Q: What does PET-OMat-S (machine-learned potential) give for ZrTa2C (space group Cmmm, orthorhombic)?
A: The lowest optical phonon at the zone centre (negative if imaginary) is 124.2 cm⁻¹.